With DFT (r2SCAN), we obtain for Ba$_6$Ag$_5$(011) surface [Immm, #71] a surface energy of 0.45 J/m².

With r2SCAN+rVV10, we obtain for B$_9$C$_2$N$_9$ [P1, #1] a bulk modulus K of 147 GPa.

Calculations on BaFeO$_2$ [P4/mmm, #123] with r2SCAN+U yield a ρ$_{calc}$ of 5.93 g/cm³ and an E$_{compound}$ − E$_{competing}$ phases of 49 meV/atom.

Calculations on SrPb$_2$Bi [Cmcm, #63] with r2SCAN+rVV10 yield a magnetization M of 0.00 μB per atom.